Simulation summary

additional molybdenum atom in an amorphous SiBCN matrix containing 8% hydrogen, average of the lowest-energy sites of the cells by r2SCAN+rVV10 on r2SCAN geometries (remark: not checked against measurements; the glass is a bond-switching model; charge or spin leaves the guest in some cells; the guest binds to a flaw of the glass in some cells; a charge between them is left out, as it didn't stay on the guest; inside a band) => transition level (4+/2+) above E_v -0.51 eV
OH-terminated α-cristobalite SiO2(101) (4.9 single silanols/nm²), etch step (*CH2)2(*O)SiF + HF(g) + NH3(g) → (*CH2)(*O)SiF2 + *CH3 + NH3(g) (HF breaking the Si-C back bond, with NH3 as the proton's relay; CH2 in place of two of the site's O neighbours), 1.63 nm² supercell by r2SCAN+rVV10 => d_Si-F (new bond, product) 1.60 angstrom, d_C-H (new bond, product) 1.08 angstrom
InGaZnO4 (P2/m), Zn on Ga's site next to Zn on Ga's site, Ga and Zn ordered in rows, charge 0, spin 1, about C2h symmetry, nucleus: Zn with 4 O at 1.93 to 2.01 Å, part of the defect, 2.01 Å from the atom with the most spin, mean of 2 alike by HSE06 (remark: the sign means little, as η is near 1) => ⁶⁷Zn quadrupolar coupling constant C_Q 15.2 MHz, quadrupole asymmetry parameter 0.90
CuAl(1 0 0) slab (C2/m, #12), outer planes as cut: Cu/Cu/Al/Al at depths of 0.0/0.2/1.0/1.3 Å, axes: 12.1 × 4.1 × 6.9 Å by optB88-vdW//rev-vdW-DF2 (remark: not checked against measurements) => γ_surf (at mid-range chemical potentials) 1.9 J/m^2
gaseous Ta(SH)2, name: bis(sulfanyl)tantalum by B2GP-PLYP-D3(BJ)//ωB97X-D3(BJ) (remark: a ground state's spin is unsure; spin-contaminated) => ΔE_elec (quartet − doublet) 0.07 eV
4H-SiC (P63mc), Bi on C's site, 4H polytype, hexagonal (h) C site, charge +1, no free-carrier scattering, 1e20 defects/cm³, averaged over directions by PBEsol (partly with r2SCAN force constants) + T-matrix and Boltzmann transport (remark: the same calculation in r2SCAN missed its lab check on dopants that give free carriers; the defect's scattering is probably a little low; from a small supercell, whose images affect the defect strongly) => lattice thermal conductivity κ_L at 300 K including only the force-constant perturbation of the defect 261 W/m-K
clean Mo(110), Ru atom (in C8H10O2Ru; bonded to 6 C, and to 2 Mo of the surface) of reacted tricarbonyl(2,3-dimethylbutadiene)ruthenium (split into C8H10O2Ru (on Mo) and CO (on Mo)), adsorption density 0.89 nm⁻² by r2SCAN+rVV10 (remark: other products may be lower) => shortest Ru–C bond length 2.06 angstrom, longest Ru-C bond distance 2.25 angstrom, distance from Ru to the nearest surface Mo atom 2.53 angstrom, maximum bond length r_max(Ru–Mo_surf) 2.75 angstrom, vertical position with respect to the top non-H surface atom prior to adsorption 2.1 angstrom
gaseous Pt(CH3O)(acac), acac: acetylacetonate by ωB97X-D3(BJ) => dipole moment μ 4.67 D